Simulation summary

[ωB97M-V//ωB97X-D3(BJ)] the gas-phase ligand exchange MoO2Br2 + SiH(CH3)3 → MoH(O)2Br + SiBr(CH3)3 (remark: not checked against measurements): enthalpic barrier at 298 K from infinitely separated reactants along the singlet reaction path = 76.5 kJ mol⁻¹
[HSE] monoclinic indium gallium zinc oxide (InGaZnO4) in P2/m, complex of a Zn vacancy and Ga-site Si, Ga and Zn ordered in rows, charge 0, spin 1/2, about C1 symmetry, nucleus: In with 6 O at 2.10 to 2.28 Å, 4.59 Å from the atom with the most spin (remark: this charge is never the stable one; the isotropic part lacks core polarization): A(¹¹⁵In) principal value (smallest in magnitude) = -12.9 MHz, principal ¹¹⁵In hyperfine coupling constant of intermediate magnitude = -14.1 MHz, largest-magnitude principal component of the indium-115 hyperfine interaction = -14.3 MHz
[PBEsol (partly with r²SCAN force constants) + T-matrix and Boltzmann transport] wurtzite InN in P63mc, Zn on In's site, charge -1, no free-carrier scattering, 1e20 defects/cm³ (remark: the same calculation in r2SCAN missed its lab check on dopants that give free carriers; the defect's scattering is probably a little low; the host's gap nearly or wholly closes in this functional): in-plane (⊥ c) lattice thermal conductivity at 300 K = 81.9 W/(m·K), c-axis lattice thermal conductivity κL at 300 K = 86.3 W/(m·K)
[HSE] tetragonal Nb4N5 in I4/m, r2SCAN structure: ρλ along the a axis at constant λ = 40.7 ×10⁻¹⁶ Ω m², c-axis ρ₀λ figure of merit in the constant-mean-free-path approximation = 7.22 ×10⁻¹⁶ Ω m², ρ×λ figure of merit (constant mean free path, from the isotropic average of the conductivity tensor) = 16.0 ×10⁻¹⁶ Ω m²
[transition-state theory on HSE06-D3(BJ)//r²SCAN+rVV10] clean Si(100)-p(2×2) with buckled dimers, B2H6 adsorbed, 1.18 nm² cell (remark: not checked against measurements): Arrhenius activation energy Ea,des for desorption of the intact molecule, T = 250 °C = 0.42 eV, log10(k_des/s⁻¹) for molecular desorption at 150 °C = 10.4, log10(k_des/s⁻¹) for molecular desorption at 250 °C = 11.4, log10(k_des/s⁻¹) for molecular desorption at 350 °C = 12.0, log10(k_des/s⁻¹) for molecular desorption at 450 °C = 12.5
[rev-vdW-DF2] reaction MoCp(CO)2(NO)(g) + 6 O2(g) → Mo(s) + 7 CO2(g) + 5/2 H2(g) + NO(g) (remark: this method missed its lab check, putting depositions too far uphill): reaction energy (electronic) = -22.78 eV, reaction free energy ΔG(T = 200 °C, pi = 1 bar for each gas) = -24.91 eV, reaction free energy ΔG(T = 300 °C, pi = 1 bar for each gas) = -25.29 eV, reaction free energy ΔG(T = 400 °C, pi = 1 bar for each gas) = -25.68 eV
[transition-state theory on r²SCAN+rVV10] amorphous HfO2 with 6.7 OH per nm², (cyclopentadienyl)tris(dimethylamido)hafnium adsorbed on a full inhibitor layer of aniline (bound by aniline + OH* → C6H6N* + H2O; 4.2 per nm²), 1.19 nm² cell (remark: not checked against measurements; one patch of a glass that a learned potential made; with estimated vibrations): log10(k_des/s⁻¹) for molecular desorption at 150 °C = 11.8
[r²SCAN+rVV10] Ru (single atom) / free-standing pristine 1L 1T-PtS2, at the transition state for passing through: sheet deformation energy = 6.86 eV